DFT results

diamond-cubic Ge (space group No. 227), P–vacancy pair (E center) (PGe–VGe), at the measured lattice, charge -1, atom: Ge with 3 Ge at 2.50 to 2.51 Å, 2.0 Å from the defect by PBEsol ΔSCF on r2SCAN geometries (remark: such values missed their lab check; the ground state's spin is unsure; one k-point can split like atoms by about 0.3 eV) → ΔEB(Ge 2p) relative to the perfect crystal -0.83 eV